DFT results

Langmuir–Hinshelwood step MoCl₅* + H* → MoCl₄* + HCl* on the (321) surface of Mo precovered with 10.8 H per nm², 1.11 nm² cell by harmonic transition-state theory on r2SCAN+rVV10//rev-vdW-DF2 (remark: the same calculation in rev-vdW-DF2 missed its lab check on clean surfaces' barriers; the layer rearranges into a higher form than its reference, and a lower one may exist; it may split as it lands; only an estimate, as no saddle converged; may be too fast, as any rise to the separated fragments isn't counted) → log10 of the forward rate constant in s⁻¹ (200 °C, per site at unit coverages) -4.8, log10 of the forward rate constant in s⁻¹ (300 °C, per site at unit coverages) -1.2, log10 of the forward rate constant in s⁻¹ (400 °C, per site at unit coverages) 1.3
splitting of SiH₂CH₃* into CH₃* and SiH₂* on the CoSi₂(111) surface with silicon as the outermost layer by harmonic transition-state theory on optB88-vdW//rev-vdW-DF2 (remark: the same calculation in rev-vdW-DF2 missed its lab check on barriers) → log10 of the forward rate constant in s⁻¹ (200 °C) 3.9, log10 of the forward rate constant in s⁻¹ (300 °C) 5.3, log10 of the forward rate constant in s⁻¹ (400 °C) 6.3, log10 of the backward rate constant in s⁻¹ (300 °C, per site at unit coverages) 5.5
the reaction Al(CH3)Cl* → Al(CH3)* + Cl* on Al/Rh-terminated RhAl(110) by harmonic transition-state theory on optB88-vdW//rev-vdW-DF2 (remark: the same calculation in rev-vdW-DF2 missed its lab check on barriers) → log10 of the forward rate constant in s⁻¹ (200 °C) 11.5, log10 of the forward rate constant in s⁻¹ (300 °C) 11.7, log10 of the forward rate constant in s⁻¹ (400 °C) 11.8, log10 of the backward rate constant in s⁻¹ (300 °C, per site at unit coverages) 11.5
the reaction COH* → OH* + C* on Mo/N-terminated β-Mo2N(001) by harmonic transition-state theory on r2SCAN+rVV10//rev-vdW-DF2 (remark: the same calculation in rev-vdW-DF2 missed its lab check on barriers) → log10 of the forward rate constant in s⁻¹ (200 °C) 12.3, log10 of the forward rate constant in s⁻¹ (300 °C) 12.4, log10 of the forward rate constant in s⁻¹ (400 °C) 12.5, log10 of the backward rate constant in s⁻¹ (300 °C, per site at unit coverages) -0.9
*CH₂CNHC → *CH₂CNC + *H over Ru(0001) by harmonic transition-state theory on r2SCAN+rVV10//rev-vdW-DF2 (remark: the same calculation in rev-vdW-DF2 missed its lab check on barriers) → log10 of the forward rate constant in s⁻¹ (200 °C) 1.2, log10 of the forward rate constant in s⁻¹ (300 °C) 3.3, log10 of the forward rate constant in s⁻¹ (400 °C) 4.8, log10 of the backward rate constant in s⁻¹ (300 °C, per site at unit coverages) 1.8
*BHCl₂ → *BHCl + *Cl over Rh(111) by harmonic transition-state theory on RPBE//rev-vdW-DF2 (remark: further bonds break past the saddle) → log10 of the forward rate constant in s⁻¹ (200 °C) 11.4, log10 of the forward rate constant in s⁻¹ (300 °C) 11.7, log10 of the forward rate constant in s⁻¹ (400 °C) 11.9, log10 of the backward rate constant in s⁻¹ (300 °C, per site at unit coverages) 10.4, log10 of the reaction probability per collision from the gas (300 °C) -0.1
the reaction C2H4* → CH2CH* + H* on Ir(111) precovered with 3.9 CH3C per nm², 1.03 nm² cell by harmonic transition-state theory on RPBE//rev-vdW-DF2 → log10 of the forward rate constant in s⁻¹ (200 °C) 7.7, log10 of the forward rate constant in s⁻¹ (300 °C) 8.6, log10 of the forward rate constant in s⁻¹ (400 °C) 9.2, log10 of the backward rate constant in s⁻¹ (300 °C, per site at unit coverages) 7.7
the reaction CHC* + O* → C2* + OH* on Co(0001) by harmonic transition-state theory on RPBE//rev-vdW-DF2 → log10 of the forward rate constant in s⁻¹ (200 °C, per site at unit coverages) -1.7, log10 of the forward rate constant in s⁻¹ (300 °C, per site at unit coverages) 0.9, log10 of the forward rate constant in s⁻¹ (400 °C, per site at unit coverages) 2.8, log10 of the backward rate constant in s⁻¹ (300 °C, per site at unit coverages) 7.4
the reaction cyclo[CH2CH2CH2CH2CH]* → cyclo[CH2CH2CH2CHCH]* + H* on Ni/Si-terminated NiSi(111) by harmonic transition-state theory on r2SCAN+rVV10//rev-vdW-DF2 (remark: the same calculation in rev-vdW-DF2 missed its lab check on barriers) → log10 of the forward rate constant in s⁻¹ (200 °C) 0.0, log10 of the forward rate constant in s⁻¹ (300 °C) 2.3, log10 of the forward rate constant in s⁻¹ (400 °C) 3.9, log10 of the backward rate constant in s⁻¹ (300 °C, per site at unit coverages) -0.9
SiBr₂Cl₂(ads) → SiBrCl₂(ads) + Br(ads) on hexagonal MoSi₂(101̄1) (Si termination) by harmonic transition-state theory on r2SCAN+rVV10//rev-vdW-DF2 (remark: the same calculation in rev-vdW-DF2 missed its lab check on barriers; the surface itself rearranges) → log10 of the forward rate constant in s⁻¹ (200 °C) 5.0, log10 of the forward rate constant in s⁻¹ (300 °C) 6.3, log10 of the forward rate constant in s⁻¹ (400 °C) 7.3, log10 of the backward rate constant in s⁻¹ (300 °C, per site at unit coverages) -2.4, log10 of the reaction probability per collision from the gas (300 °C) -6.5
cleavage of hydrogen from surface-bound COOH, with CO₂ and H both staying adsorbed, on θ-CuAl₂(001) terminated by aluminum by harmonic transition-state theory on RPBE//rev-vdW-DF2 → log10 of the forward rate constant in s⁻¹ (200 °C) 5.0, log10 of the forward rate constant in s⁻¹ (300 °C) 6.3, log10 of the forward rate constant in s⁻¹ (400 °C) 7.3, log10 of the backward rate constant in s⁻¹ (300 °C, per site at unit coverages) 1.4
the reaction Ti(HBr)(NH)Br3* → Ti(NH)Br3* + HBr* on N/Ti-terminated TiN(100) by harmonic transition-state theory on r2SCAN+rVV10//rev-vdW-DF2 (remark: the same calculation in rev-vdW-DF2 missed its lab check on barriers; freeing the products takes more than this barrier; a reactant or product has no intact minimum) → log10 of the forward rate constant in s⁻¹ (200 °C) 10.8, log10 of the forward rate constant in s⁻¹ (300 °C) 11.0, log10 of the forward rate constant in s⁻¹ (400 °C) 11.1